{"compound": "NaLiSn₂Br₆", "space_group": "R3", "system": "Pb incorporated on the Sn sublattice (site 1 of 2), 1 in 6", "method": "DFT-r2SCAN", "lattice parameter a [Å]": 7.464, "unit-cell edge length c [Å]": 19.82, "average distance from the dopant site to its 6 nearest neighbors [Å]": 3.082, "atomic volume change ΔΩ/Ω_0 [%]": -1.839}
{"compound": "WHfSiGe3", "space_group": "C2", "method": "DFT-r2SCAN", "lattice parameter a [Å]": 4.935, "lattice constant b [Å]": 8.951, "unit-cell edge length c [Å]": 5.006, "ρ [g/cc]": 10.50, "mean nearest-neighbour distance [Å]": 2.580, "Hf–neighbour distance averaged over the 14 closest atoms [Å]": 2.969}
{"compound": "Pd₇GaAs₂Te₂", "space_group": "I4/mmm", "method": "DFT-r2SCAN", "lattice parameter a [Å]": 3.927, "unit-cell edge length c [Å]": 29.22}
{"compound": "Ba₃VO₆", "space_group": "Cmc2₁", "method": "DFT-r2SCAN", "lattice parameter a [Å]": 10.45, "lattice constant b [Å]": 13.12, "unit-cell edge length c [Å]": 5.766}